Simulation summary

formula	space group	system	observed	functional	remark	ionization potential [eV]
In₃Ga₃Se₅Te	Cm, no. 8	two-dimensional structure, 2-layer	-	r2SCAN+rVV10	doubtful	5.48
indium(I) bromide (InBr)	Cmcm, no. 63	two-dimensional structure, 3-layer	-	SCAN	-	4.72
cinnabar cadmium telluride(10-10)	P3₁21, no. 152	film 5.2 angstroms in thickness	CdTe (F-43m): ionisation energy 5.72 eV	PBE+D3	-	5.21
w-boron nitride(11-20)	-	film 12.8 angstroms in thickness	-	RPBE	-	6.67
ordered Hf₀.₅Zr₀.₅S₂	C2/m, no. 12	two-dimensional structure, 2-layer	-	rev-vdW-DF2	-	6.52
CuPt-ordered InGaAs2	R3m	(11-20) surface, 6.3 Å film	-	DFT-PBE	-	4.98
HfSSe	P2₁/m, no. 11	two-dimensional structure, 2-layer	-	HSE06@PBE	-	6.31
Janus PtSSe	-	two-dimensional structure, 1-layer-thick film	-	DFT-r2SCAN	doubtful	6.64
ordered WS₁.₅Te₀.₅	Pmc2₁, no. 26	two-dimensional structure, 2-layer	-	PBE+D3(BJ)	doubtful	3.95
wurtzite zinc selenide(11-20)	-	film 8.1 angstroms in thickness	ZnSe (F-43m): ionisation energy 6.7 eV (sum of band gap and electron affinity)	DFT (LDA)	-	5.86
stishovite (silica)	-	(110) facet, film 11.9 angstroms in thickness	SiO2 (amorphous): ionisation energy 9.4 eV	HSE06@PBE	-	9.34
rock-salt MgSe	Fm-3m	(110) surface, 9.7 Å film	-	DFT-PBEsol	-	4.80